Ca₃N₂ (P6₃/mmc, no. 194) / r2SCAN / average electron effective mass: 0.30 m_e